## Li2Cd2Ag in P4/n, No. 85, 2/2 SL
PET-MAD-S 1.6 (machine-learned potential) results
volume: 17.9 Å³/atom